Task: estimate the SevenNet-0 (machine-learned potential) result for the (11-20) surface plane of InGaPSb in P3m1 (6.3 Å film).
Answer: surface energy per unit area 0.3 J/m2

Q: What does LDA give for a two-dimensional structure of CdNiCl4 in C2/m (2 layers)?
A: The cleavage energy is 0.2 J/m2.

When Ti (P63/mmc) is measured, the mean surface energy is 1.7 J/m².
Q: What does PBE give for the (110) surface plane of face-centered cubic titanium (10.0 Å film) (remark: doubtful: it includes the strain energy of another functional's geometry)?
A: The surface energy per unit area is 1.9 J/m2.

Q: What does MACE-MPA-0+D3(BJ) (machine-learned potential) give for In4Se3S in R3m?
A: The Voigt–Reuss–Hill shear modulus is 16.58 GPa, the Hill-averaged Young's modulus is 41.89 GPa, the elastic stiffness coefficient c11 is 70.51 GPa, the elastic stiffness coefficient c12 is 26.39 GPa, the elastic stiffness coefficient c13 is 10.79 GPa and the elastic stiffness coefficient c33 is 42.55 GPa.